First-principles data

[LDA] monoclinic B4Fe5Ni3 [#6]: net spin moment = 0.77 μB per atom
[PBEsol] orthorhombic GeMoSi3W [#38]: atomic volume = 13.7 Å^3/atom